Calculated properties

Task: estimate the r2SCAN+rVV10 result for GdCs₃P₂S₈ (space group No. 4).
Answer: μ_Gd 6.98 μB

Q: What does r2SCAN+rVV10 give for Ag2ZnI3Br (space group Pmn21)?
A: The formation energy relative to the convex hull is 26 meV per atom, the energy of cohesion is 2.47 eV per atom, the volumetric mass density is 5.31 g cm⁻³ and the formation enthalpy with spin-orbit coupling is -0.475 eV per atom.

Q: What does r2SCAN meta-GGA give for Cu10Zn4FeGe5S20 (space group C2)?
A: The heat of formation is -0.54 eV per atom.

Task: estimate the r2SCAN+U result for MoVEu₂O₆ (space group No. 2).
Answer: europium 5d occupation number per atom 1.0, Eu 5d-band center vs. E_F (occupied states) -4.88 eV, europium 4f occupation number per atom 6.6, Eu 4f-band center vs. E_F (occupied states) -0.62 eV, vanadium 3d occupation number per atom 3.1 and V 3d-band center vs. E_F (occupied states) -3.00 eV

Task: estimate the r2SCAN+U+rVV10 result for Mn₃Ag₄CsCl₁₂ (space group No. 155).
Answer: electronic density of states at the Fermi level N(E_F) 0.46 per eV per atom

Task: estimate the r2SCAN+rVV10 result for C₃H₆Br₂Cu₂N₆ (space group No. 11).
Answer: hole effective mass along [010] 6.3 m_0 and a-axis hole mass m_h,a 9.8 m_0

Task: estimate the HSE06 hybrid DFT result for InF₂ (space group No. 12).
Answer: calculated E_g 3.30 eV

Task: estimate the r2SCAN meta-GGA result for Ga₃CuEu (space group No. 107).
Answer: EFG tensor eigenvalue V_zz for Eu 7.03 ×10²¹ V/m², asymmetry parameter of the electric field gradient at Eu 0.08, Eu quadrupolar coupling constant C_Q (absolute value) 154 MHz, frequency of the uppermost Eu NQR line 46.0 MHz, EFG tensor eigenvalue V_zz for Cu -0.50 ×10²¹ V/m² and asymmetry parameter of the electric field gradient at Cu 0.20